DFT results

1. Fe2Rh [Cmmm]: DFT-r2SCAN states at the Fermi level per eV per atom of its element (Fe 3d) 0.20, states at the Fermi level per eV per atom of its element (Rh 4d) 0.11
2. Sc-Zn-Ga compound Sc$_4$ZnGa$_3$ [R$\bar{3}$m]: DFT-r2SCAN states at the Fermi level per eV per atom of its element (Sc 3d) 0.72, states at the Fermi level per eV per atom of its element (Zn 3d) 0.010, states at the Fermi level per eV per atom of its element (Ga 4s) 0.022, states at the Fermi level per eV per atom of its element (Ga 4p) 0.13
3. Pd-Pt-Au compound Pd$_9$PtAu$_2$ [P4/mmm]: DFT-r2SCAN states at the Fermi level per eV per atom of its element (Pd 4d) 1.35, states at the Fermi level per eV per atom of its element (Pt 5d) 1.48, states at the Fermi level per eV per atom of its element (Au 5d) 0.30
4. La2ScSnO [P4/mmm]: DFT-r2SCAN states at the Fermi level per eV per atom of its element (La 5d) 0.43, states at the Fermi level per eV per atom of its element (La 4f) 0.094, states at the Fermi level per eV per atom of its element (Sc 3d) 1.05, states at the Fermi level per eV per atom of its element (Sn 5s) 0.027, states at the Fermi level per eV per atom of its element (Sn 5p) 0.22, states at the Fermi level per eV per atom of its element (O 2p) 0.014
5. ErFe4Al9Si6 [P42/nmc]: DFT-r2SCAN states at the Fermi level per eV per atom of its element (Er 5d) 0.067, states at the Fermi level per eV per atom of its element (Fe 3d) 0.10, states at the Fermi level per eV per atom of its element (Al 3p) 0.016, states at the Fermi level per eV per atom of its element (Si 3p) 0.036
6. ErSnGe (erbium tin germanide) [Cmcm]: DFT-r2SCAN states at the Fermi level per eV per atom of its element (Er 5d) 0.49, states at the Fermi level per eV per atom of its element (Sn 5s) 0.035, states at the Fermi level per eV per atom of its element (Sn 5p) 0.37, states at the Fermi level per eV per atom of its element (Ge 4s) 0.026, states at the Fermi level per eV per atom of its element (Ge 4p) 0.22
7. La-Co-Ag compound La$_8$Co$_2$Ag$_3$ [C2/m]: DFT-r2SCAN states at the Fermi level per eV per atom of its element (La 5d) 1.03, states at the Fermi level per eV per atom of its element (La 4f) 0.094, states at the Fermi level per eV per atom of its element (Co 3d) 0.41, states at the Fermi level per eV per atom of its element (Ag 4d) 0.037
8. Mo$_2$CrGe (molybdenum chromium germanide) [P4$_2$/mmc]: DFT-r2SCAN states at the Fermi level per eV per atom of its element (Mo 4d) 0.59, states at the Fermi level per eV per atom of its element (Cr 3d) 0.62, states at the Fermi level per eV per atom of its element (Ge 4s) 0.017, states at the Fermi level per eV per atom of its element (Ge 4p) 0.14
9. CaSc2Pd3 [P4/mmm]: DFT-r2SCAN states at the Fermi level per eV per atom of its element (Ca 3d) 0.45, states at the Fermi level per eV per atom of its element (Sc 3d) 0.71, states at the Fermi level per eV per atom of its element (Pd 4d) 0.14
10. Ba-Ni-Ga compound Ba$_3$Ni$_4$Ga$_4$ [I$\bar{4}$3m]: DFT-r2SCAN states at the Fermi level per eV per atom of its element (Ba 5d) 0.64, states at the Fermi level per eV per atom of its element (Ni 3d) 0.54, states at the Fermi level per eV per atom of its element (Ga 4s) 0.049, states at the Fermi level per eV per atom of its element (Ga 4p) 0.77
11. La$_2$BiN (lanthanum bismuth nitride) [P4/nmm]: r2SCAN+rVV10 states at the Fermi level per eV per atom of its element (La 5d) 0.039, states at the Fermi level per eV per atom of its element (La 4f) 0.013, states at the Fermi level per eV per atom of its element (Bi 6s) 0.00, states at the Fermi level per eV per atom of its element (Bi 6p) 0.11, states at the Fermi level per eV per atom of its element (N 2p) 0.038
12. K8SrPo6 [I-42m]: r2SCAN+rVV10 states at the Fermi level per eV per atom of its element (Sr 4d) 0.10, states at the Fermi level per eV per atom of its element (Po 6p) 0.75